Simulation summary

Ta2NbSi6 in C222, +2.4% uniaxial strain along [010]; DFT-LDA; electronic DOS in a window of about ±0.2 eV centered on the Fermi energy: 0.342 states/eV per atom